| crystal | case | functional | remark | Fermi-level-independent charge state in the band gap of amorphous HfO2 [e] |
|---|---|---|---|---|
| V_O + 2 F near the a-HfO2/a-SiO2 interface | 5.5 Å deep in a-SiO2, measured from interface 1 | HSE06 | one site in one model; shallow levels aren't counted | 0.00 |